DFT (r2SCAN) run on Sr₂Ir₃Al (P6₃/mmc) finished: magnetic moment = 0.00 μB/atom
r2SCAN+U+rVV10 run on vanadium(III) chloride (VCl₃) (R3̄c) finished: magnetic moment = 0.50 μB/atom
DFT (r2SCAN) run on Na₁₄Mn₂O₉ (P3̄) finished: magnetic moment = 0.40 μB/atom
DFT (r2SCAN) run on Li₂Cu₄AlSi (P4/mmm) finished: magnetic moment = 0.00 μB/atom